We ran r2SCAN0 on InAl3P2As2 (space group R3m) (+1% biaxial strain in the (0001) plane) and found that its calculated band gap is 2.89 eV. When iridium diselenide (IrSe2) (space group P4_2/mnm, tetragonal) is calculated with optB88-vdW, the calculated band gap is 0.00 eV. In the lab, IrSe2 (Pnma) shows an optical gap of 1.0 eV (298 K, approximate).